Simulation summary

[rev-vdW-DF2] CH2C(CH2)N/NiSi(111) adsorption system (Ni/Si-terminated, precovered with 13.0 Si atoms nm⁻²), 1.16 nm² cell (remark: this method missed its lab check on clean surfaces): ΔE_form with CH4, NH3 and H2 gases as the energy reference = 2.37 eV